DFT results

Calculations on a Zn atom (with a share of the trapped electrons; neighbours O at 1.93, 1.99 and 2.12 Å; nearest metal In at 2.69 Å; 2.92 Å from the defect) at interstitial H (charge -1; as a hydroxyl; nearest metals Ga at 2.5 Å, In at 2.6 Å, Zn at 2.8 Å, Zn at 2.9 Å and In at 3.1 Å) in amorphous InGaZnO4 with DFT (r2SCAN) (remark: not checked against measurements; a learned potential made the glass; it may ionize in a larger cell; metals trap two of the electrons, and in HSE06 such forms are almost never as stable as charge +1; without the cell's charged background, about 0.2 eV higher per unit of positive charge; with the core hole its sign may differ) yield a Zn 1s binding energy shift in the initial-state approximation, relative to the Zn mean in the pristine film of 0.55 eV and a Zn 1s binding energy shift without final-state effects, relative to the same atom in the absence of the defect of 0.70 eV.
With RPBE on r²SCAN geometries, we obtain for dissolved Pd in TiN in Fm-3m (rich limits set by the pure elements or spontaneous vacancies, ignoring other compounds) (remark: not checked against measurements) a Ti-rich equilibrium activation enthalpy of interstitial diffusion, with its most stable site as the zero of energy of 6.16 eV and a N-rich equilibrium activation enthalpy of interstitial diffusion, with its most stable site as the zero of energy of 7.05 eV.
With ωB97M-V//ωB97X-D3(BJ), we obtain for an intermediate minimum on the potential energy surface for the gas-phase ligand exchange CuCl + AlH(CH$_3$)$_2$ → CuH + Al(CH$_3$)$_2$Cl (2S+1 = 1, both reactant-side and product-side bonds present) (remark: not checked against measurements) a ΔH(298 K) relative to separated reactants of -182.7 kJ mol⁻¹.
With r²SCAN+rVV10, we obtain for the etch step (*Si)(*SiH)2SiF + HF(g) + H2O(g) → (*SiH)2SiF2 + *SiH + H2O(g) (HF breaking the Si-Si back bond, with H2O as the proton's relay) on Si(110) surface with each topmost Si atom bonded to one H atom (cell area 1.25 nm²) (remark: the saddle covers only part of the step) a lower bound on the wavenumber of the unstable (imaginary) mode at the TS of 299 cm⁻¹.
Calculations on the reaction [Ag(H$_2$O)$_5$]⁺ + C$_3$H$_4$N$_2$ ⇌ [Ag(C$_3$H$_4$N$_2$)(H$_2$O)$_3$]⁺ + 2 H$_2$O in water (ligand, in any protonation state: pyrazole) with LC-ωPBE-D3(BJ)/SMD//B3LYP-D4 with no outer waters (remark: the same calculation in ωB97M-V/SMD missed its lab check; the method's mean absolute error on like measurements is 8.8 log units; a structure keeps a stray imaginary mode) yield a log K for binding at 25 °C of 4.7.
With LDA on r²SCAN+rVV10 geometries, we obtain for Al in place of Hf paired with a vacancy of O at the 180° domain wall on (100) in polar orthorhombic (Pca21) Hf0.5Zr0.5O2 (with the tetragonal pattern kept and the polar layers in register, cations ordered in planes that alternate along c, charge +1, defect at (0, 0, 0) and (0.25, -0.25, 0.25) of the non-polar parent's cell, 3-fold O site, one defect per 51 Å² of wall) (remark: not checked against measurements; the defect partly reverses its neighbours; the defect changes its form as the wall passes; uncorrected for its images' field, which can attract the wall) an absolute difference in defect energy between the two domains of 0.466 eV.
With ωB97M-V//ωB97X-D3(BJ), we obtain for the gas-phase dissociation MoCl(NCMe)2 → Mo(NCMe)2 + Cl (NCMe: acetonitrile) (remark: not checked against measurements) a BDE at 0 K of 4.46 eV.
With optB88-vdW//PBE0-D3(BJ), we obtain for the gas-phase reaction Al(Me-amd)(CH3)2 → Al(CH3)3 + CH3NCNCH3 (Me-amd: N,N'-dimethylacetamidinate) (remark: not checked against measurements) a 298 K enthalpy of reaction of 250.3 kJ mol⁻¹.